We ran ωB97M-V//ωB97X-D3(BJ) on gaseous B(OEt)2 (name: diethoxoboron) and found that its B 2s character of the excess-electron orbital in the relaxed anion is 38 %, its B 2p character of the excess-electron orbital in the relaxed anion is 33 %, its O 2p character of the excess-electron orbital in the relaxed anion is 10 %, its share of the attached electron's orbital in the relaxed anion not accounted for by the isolated atoms' occupied shells is 13 % and its rms radius of the anion orbital holding the extra electron after geometry relaxation is 1.8 Å.